* RbUBr4 (C2/c): r2SCAN+U volume 36.9 Å3/atom
* Cu2IrZr3 (Cmmm, No. 65): r2SCAN volume 17.5 Å3/atom